{"compound": "Pt2AgZn", "space_group": "Pmmm", "system": "neutral Zn vacancy, under +1% of biaxial strain in the (100) plane ({100} on the underlying tetragonal axes), 32-atom cell, from the pure elements", "method": "DFT (PBEsol)", "ΔE_f [eV]": 2.66}
{"compound": "Hf₆C₅", "space_group": "No. 12", "system": "neutral H interstitial (Hᵢ), carbon-rich, 33 atoms/cell", "method": "r2SCAN+SOC", "remark": "doubtful: it includes the strain energy of another functional's geometry", "ΔE_f [eV]": -0.69}
{"compound": "Li4NI", "space_group": "R-3m", "system": "neutral I vacancy, 24-atom cell, from the pure elements", "method": "DFT (PBE)", "ΔE_f [eV]": 2.96}
{"compound": "chalcopyrite MgSiAs₂", "system": "neutral Mg-on-Si antisite defect (Mg_Si), 32-atom supercell, elemental reference states", "method": "r2SCAN meta-GGA", "ΔE_f [eV]": 1.26}
{"compound": "Ba2GaTaO6", "space_group": "P4/mmm", "system": "neutral H interstitial, 30-atom cell, from the pure elements", "method": "DFT (PBEsol)", "ΔE_f [eV]": 0.93}
{"compound": "Pd₂Si", "space_group": "No. 139", "system": "neutral Pd monovacancy (V_Pd), biaxially strained by +1.5% in the (001) plane, supercell of 24 atoms, silicon-rich", "method": "rev-vdW-DF2", "remark": "doubtful: it includes the strain energy of another functional's geometry", "ΔE_f [eV]": 0.92}
{"compound": "TiWAl6", "space_group": "C2/m", "system": "neutral W-on-Al antisite (next to 8 Al, 1 Ti and 3 W), 24-atom cell, from the pure elements", "method": "SCAN", "remark": "doubtful: it includes the strain energy of another functional's geometry", "ΔE_f [eV]": 2.18}
{"compound": "tetragonal CsHF₂", "system": "neutral Cs monovacancy (V_Cs), 32-atom supercell, elemental reference states", "method": "DFT (PBEsol)", "remark": "doubtful: it includes the strain energy of another functional's geometry", "ΔE_f [eV]": 6.50}
{"compound": "BaFeNiAl₉", "space_group": "No. 187", "system": "neutral interstitial Al (Alᵢ), 24-atom supercell, elemental reference states", "method": "MACE-MPA-0 (machine-learned potential)", "ΔE_f [eV]": 2.23}
{"compound": "TiSi", "space_group": "Cmmm", "system": "neutral Ti vacancy, under +0.8% of biaxial strain in the (010) plane, 32-atom cell, Si-rich", "method": "DFT (PBEsol)", "ΔE_f [eV]": 0.34}
{"compound": "zinc-blende Si₀.₅Sn₀.₅", "system": "neutral interstitial Sn (Snᵢ), tin-rich, 32 atoms/cell", "method": "PET-OMat-S (machine-learned potential)", "ΔE_f [eV]": 3.05}
{"compound": "Zn₂HfSnO₆", "space_group": "No. 146", "system": "neutral Sn-on-Zn antisite defect (Sn_Zn) (site 2 of 2), 40-atom supercell, elemental reference states", "method": "DFT (PBE)", "ΔE_f [eV]": 1.89}
{"compound": "Tl4GeSnF12", "space_group": "P-3m1", "system": "neutral Tl interstitial, 36-atom cell, from the pure elements", "method": "DFT-LDA", "ΔE_f [eV]": 2.19}
{"compound": "Hf₃Cu₄Ge₂", "space_group": "No. 189", "system": "neutral C interstitial (Cᵢ), 27-atom supercell, elemental reference states", "method": "DFT-LDA", "ΔE_f [eV]": 0.49}
{"compound": "SnGe2SiO8", "space_group": "Cmm2", "system": "neutral Ge vacancy (site 1 of 2), 24-atom cell, from the pure elements", "method": "PW91", "remark": "doubtful: it includes the strain energy of another functional's geometry", "ΔE_f [eV]": 10.15}
{"compound": "ordered Ge₁.₅Si₁.₅N₄", "space_group": "No. 5", "system": "neutral N monovacancy (V_N) (site 3 of 4), 28-atom supercell, elemental reference states", "method": "SevenNet-0+D3(BJ) (machine-learned potential)", "ΔE_f [eV]": 3.99}
{"compound": "BaLiAgGeSe4", "space_group": "I-4", "system": "neutral Li interstitial, 32-atom cell, from the pure elements", "method": "r2SCAN meta-GGA", "ΔE_f [eV]": -0.11}
{"compound": "MgV2O6", "space_group": "C2/m", "system": "neutral O vacancy (2-fold site), 27-atom cell, from the pure elements", "method": "DFT-LDA", "remark": "doubtful: it includes the strain energy of another functional's geometry", "ΔE_f [eV]": 4.89}
{"compound": "TaMoS4", "space_group": "P-6m2", "system": "neutral Mo-on-Ta antisite, 24-atom cell, from the pure elements", "method": "MACE-MPA-0 (machine-learned potential)", "remark": "doubtful: it includes the strain energy of another functional's geometry", "ΔE_f [eV]": 0.22}
{"compound": "Ba₂LaCu₂TaO₈", "space_group": "No. 123", "system": "neutral Ba monovacancy (V_Ba), 28-atom supercell, elemental reference states", "method": "r2SCAN meta-GGA", "remark": "doubtful: it includes the strain energy of another functional's geometry", "ΔE_f [eV]": 8.16}
{"compound": "gamma-CuI", "space_group": "F-43m", "system": "neutral Cu vacancy, 32-atom cell, Cu-rich", "method": "DFT (PBEsol)", "ΔE_f [eV]": -0.51}
{"compound": "zinc-blende BeSe", "space_group": "No. 216", "system": "neutral Li interstitial (Liᵢ), beryllium-rich, 32 atoms/cell", "method": "MACE-MPA-0 (machine-learned potential)", "ΔE_f [eV]": 0.22}
{"compound": "diamond cubic Si", "space_group": "Fd-3m", "system": "neutral Si vacancy, 54-atom cell, from the pure elements", "method": "DFT (PBE)", "remark": "doubtful", "ΔE_f [eV]": 3.10, "experiment": "Si (Fd-3m): vacancy formation energy 3.6 eV (error 0.2 eV)"}
{"compound": "cuprite Cu₂O", "system": "neutral interstitial O (Oᵢ), oxygen-rich, 24 atoms/cell", "method": "DFT (PBE)", "ΔE_f [eV]": 0.23}
{"compound": "gamma-InSe", "system": "neutral In-on-Se antisite defect (In_Se) (site 2 of 2), indium-rich, 28 atoms/cell", "method": "PBE+D3(BJ)", "remark": "doubtful", "ΔE_f [eV]": 1.67}
{"compound": "ordered Sn₀.₂Ge₀.₈Se₀.₂Te₀.₈", "space_group": "No. 8", "system": "neutral Te monovacancy (V_Te) (site 1 of 4), 30-atom supercell, elemental reference states", "method": "DFT (PBEsol)", "remark": "doubtful: it includes the strain energy of another functional's geometry", "ΔE_f [eV]": 2.77}
{"compound": "B₆P", "space_group": "No. 166", "system": "neutral P-on-B antisite defect (P_B) (next to 5 B and 1 P), phosphorus-rich, 28 atoms/cell", "method": "MACE-MPA-0 (machine-learned potential)", "ΔE_f [eV]": 1.36}
{"compound": "ordered Zr₀.₅Ti₀.₅O₂", "space_group": "No. 30", "system": "neutral Zr-on-Ti antisite defect (Zr_Ti), 24-atom supercell, elemental reference states", "method": "DFT-LDA", "remark": "doubtful: it includes the strain energy of another functional's geometry", "ΔE_f [eV]": -1.13}
{"compound": "1T-TiS₂", "system": "neutral Ti monovacancy (V_Ti), biaxially strained by +1.5% in the (0001) plane, supercell of 27 atoms, sulfur-rich", "method": "MACE-MPA-0 (machine-learned potential)", "remark": "doubtful: it includes the strain energy of another functional's geometry", "ΔE_f [eV]": 2.77}
{"compound": "SnPbSe₂", "space_group": "No. 123", "system": "neutral Se-on-Pb antisite defect (Se_Pb), 32-atom supercell, elemental reference states", "method": "MACE-MPA-0 (machine-learned potential)", "ΔE_f [eV]": 2.39}
{"compound": "ordered PbS₀.₅Se₀.₂₅Te₀.₂₅", "space_group": "No. 160", "system": "neutral S-on-Se antisite defect (S_Se), 32-atom supercell at -2% equibiaxial strain parallel to (0001), pure elements as reservoirs", "method": "PW91", "remark": "doubtful: it includes the strain energy of another functional's geometry", "ΔE_f [eV]": 0.04}
{"compound": "chalcopyrite LiInTe₂", "system": "neutral Li-on-In antisite defect (Li_In), 32-atom supercell, elemental reference states", "method": "DFT-LDA", "remark": "doubtful: it includes the strain energy of another functional's geometry", "ΔE_f [eV]": 1.38}